Calculated properties

At the RPBE//r2SCAN+rVV10 level, the etch step (*Si)2(*SiCl)SiCl + H(g) → (*Si)2SiHCl + *SiCl• (H• breaking the Si-Si dimer bond) on dimer-reconstructed Si(100)-(2×1) surface with each dimer atom capped by one Cl (simulation cell with a 1.18 nm² cross-section parallel to the surface) (remark: not checked against measurements) shows an E_ads before reaction (negative = bound) of 0.09 eV and an E(product) − E(separated reactants) of -0.97 eV.